a-ITO (In:Sn = 80:20) by r²SCAN+rVV10 (remark: a learned potential made the glass) -> density 6.799 g cm⁻³, Young's modulus 105.693 GPa, average cation coordination number 5.680, average bond distance 2.139 Å, formation energy per atom (E_form) -1.768 eV/atom